First-principles data

Task: estimate the DFT-LDA result for ScGa₂BP₄ (space group Pm, No. 6) (at 8 GPa).
Answer: m_e* 0.47 mₑ

Task: estimate the GGA-PBEsol result for Ge₅Si₇ (space group Cm, No. 8) (+1% biaxial strain in the (001) plane, other dimensions held).
Answer: m_e* 0.27 mₑ

Q: What does AM05 give for chalcopyrite CdSiAs₂ (space group I4̄2d, No. 122)?
A: The m_e* is 0.05 mₑ.

Task: estimate the GGA-PBEsol result for the barium zirconium titanium oxide Ba₂ZrTiO₆ (space group P4/mmm, No. 123).
Answer: m_e* 0.58 mₑ

Q: What does GGA-PBE give for InAl4P3As2 (space group R3m) (+0.8% biaxial strain in the (0001) plane)?
A: The m_e* is 0.35 mₑ.

Q: What does DFT-LDA give for GeY₂S₄ (space group I4̄m2, No. 119)?
A: The m_e* is 0.38 mₑ.

Task: estimate the GGA-PBEsol result for a 2D sheet of HfZrP₂Br₂ (on the lattice of HfZrP2Cl2) (remark: doubtful).
Answer: m_e* 3.18 mₑ

Q: What does GGA-PBE give for Li₅PO (space group F4̄3m, No. 216)?
A: The m_e* is 0.13 mₑ.

Task: estimate the GGA-PBEsol result for SrGe₆N₈ (space group Imm2, No. 44) (on the lattice of SrSi6N8).
Answer: m_e* 1.16 mₑ

Q: What does GGA-PBEsol give for the barium hafnium lead oxide Ba₂HfPbO₆ (space group P4/mmm, No. 123)?
A: The m_e* is 0.19 mₑ.

Q: What does r2SCAN meta-GGA give for HgZnS2 (space group P3m1) (at 2 GPa)?
A: The m_e* is 0.12 mₑ.

Q: What does PBE+U give for the strontium lead titanium oxide SrPbTi₂O₆ (space group Imm2, No. 44)?
A: The m_e* is 0.87 mₑ.

Q: What does revPBE give for HfTiS4 (space group P-4m2)?
A: The m_e* is 0.15 mₑ.

Q: What does SCAN give for MgPbO2 (space group Amm2)?
A: The m_e* is 0.42 mₑ.

Q: What does GGA-PBE give for Al3PAs2 (space group P3m1) (+1.5% biaxial strain in the (11-20) plane, other dimensions held) (remark: doubtful)?
A: The m_e* is 0.34 mₑ.

Task: estimate the GGA-PBE result for SnGeSe2 (space group Pmc21) (remark: doubtful: the k-points may have missed a band edge, or a crossing of bands).
Answer: m_e* 0.23 mₑ

Task: estimate the GGA-PBEsol result for Al₅PAs₄ (space group Cm, No. 8) (on the lattice of Ga5PAs4) (remark: doubtful).
Answer: m_e* 0.31 mₑ

Q: What does PBE+U give for the barium strontium zirconium oxide BaSrZr₂O₆ (space group Imm2, No. 44)?
A: The m_e* is 0.65 mₑ.

Q: What does GGA-PBEsol give for LuInGa2O6 (space group R3)?
A: The m_e* is 0.24 mₑ.

Q: What does PW91 give for rock-salt MgSe (space group Fm-3m)?
A: The m_e* is 0.28 mₑ.

Task: estimate the GGA-PBE result for a sheet of In3Ga5Se8 (-1% biaxial strain in its plane).
Answer: m_e* 0.16 mₑ

Task: estimate the PBE+D3(BJ) result for W3MoSe8 (space group Pmm2) (+0.75% biaxial strain in the (010) plane) (remark: doubtful).
Answer: m_e* 0.74 mₑ

Task: estimate the GGA-PBEsol result for BaCaHf2O6 (space group P4/mmm).
Answer: m_e* 0.47 mₑ

Task: estimate the GLLB-SC result for In2AlGaO6 (space group R3) (+0.75% shear strain between [1-100] and [0001]).
Answer: m_e* 0.29 mₑ

Task: estimate the r2SCAN meta-GGA result for the rubidium zinc scandium nitride RbZnScN₂ (space group P4̄m2, No. 115).
Answer: m_e* 0.30 mₑ

Q: What does GGA-PBE give for KLaZr2O6 (space group Fm-3m) (remark: doubtful)?
A: The m_e* is 2.96 mₑ.

Task: estimate the GGA-PBE result for the zinc gallium oxide Zn₂Ga₂O₅ (space group P6₃/mmc, No. 194) (on the lattice of Zn2In2O5).
Answer: m_e* 0.10 mₑ

Task: estimate the GGA-PBE result for the magnesium zinc gallium nitride Mg₃Zn₃Ga₄N₈ (space group C2, No. 5).
Answer: m_e* 0.13 mₑ

In the lab, unstrained SiC (4H, P63mc) shows an electron mass of 0.36 m_e (conductivity).
Task: estimate the GFN1-xTB (tight binding) result for 4H-SiC (-1% biaxial strain in the (11-20) plane).
Answer: m_e* 0.54 mₑ

Q: What does PBE+D3(BJ) give for Mo₂S₃Se (space group P3m1, No. 156) (-3% biaxial strain in the (0001) plane)?
A: The m_e* is 0.46 mₑ.

Q: What does revPBE give for Sn₃SiO₈ (space group Immm, No. 71)?
A: The m_e* is 0.17 mₑ.

Task: estimate the PW91 result for Sn₃PtS₇Se (space group R3m, No. 160) (remark: doubtful).
Answer: m_e* 0.52 mₑ